{"compound": "GeSiC2", "space_group": "P-4m2", "system": "+2.4% biaxial strain in the (001) plane", "method": "r2SCAN+D3(BJ)", "mean atomic volume [Å³ per atom]": 11.3}